First-principles data

Formula & Space group & Case & Functional & Remark & Result \\
\hline
HfTiC2 & P4/mmm & - & DFT-PBEsol & - & volume 11 A^3/atom \\
gallium aluminum phosphide GaAl2P3 & No. 156 & - & DFT-PBEsol & without LO-TO splitting & highest Γ-point phonon frequency 441 cm-1 \\
GaAlN2 & P3m1 & - & DFT (LDA) & doubtful: it includes the strain energy of another functional's geometry & formation enthalpy -1.5 eV per atom \\
zirconium vanadium selenide ZrVSe4 & No. 7 & -0.8% isotropic strain within the (001) plane & DFT (LDA) & - & D(E) averaged from about 0.4 eV below to about 0.4 eV above EF 0.383 states/eV per atom; spin polarization near the Fermi level 68.56 %; largest atomic spin magnetic moment 1.454 μB; elastic strain energy 1.086 meV per atom; half-trace of the in-plane stress tensor (compression negative) -1.036 GPa \\
Al8P7As & No. 25 & - & GFN1-xTB (tight binding) & - & incompressibility 69 GPa \\
α-Ga4GeO8 & C2/m & - & HSE06@PBE & - & calculated bandgap energy 4.1 eV \\
silver copper germanide AgCu2Ge & No. 6 & -1.5% strain applied along the [010] axis & RPBE & - & D(E) averaged from about 0.2 eV below to about 0.2 eV above EF 0.265 states/eV per atom \\
tungsten sulfide WS2 & No. 194 & -1.5% isotropic strain within the (0001) plane & PBE+D3(BJ) & - & static dielectric constant κ 12 \\
Au4N3F3 & No. 5 & - & DFT (r2SCAN) & - & volume 14 A^3/atom \\
GaAlAsSb & No. 160 & (0001) in-plane biaxial strain of +2%, no out-of-plane cell relaxation & DFT-PBE & - & average nearest-neighbor distance 2.576 Å; shortest Sb nearest-neighbour distance 2.663 Å; maximum first-shell bond length around antimony 2.708 Å \\
cadmium zinc oxide CdZn2O3 & No. 186 & - & DFT-PBEsol & - & volume 13 A^3/atom \\
Si4GeC3 & No. 215 & +1% strain applied along the [111] axis & PW91 & - & volume 13 A^3/atom \\